Simulation summary

When a surface Pd atom (bonded to 9 Pd, and to N of the adsorbate; 0.3 Å above the adsorbate-free surface's top heavy atom; one of 3 alike) beside intact adsorbed HfCp(NMe2)3 on clean (111) surface of palladium (coverage 0.95 per nm²) is calculated with r²SCAN+rVV10, the shortest Pd–Pd bond length is 2.76 Å, the longest Pd–Pd bond is 2.94 Å and the length of the Pd-N bond to the adsorbed species is 2.18 Å.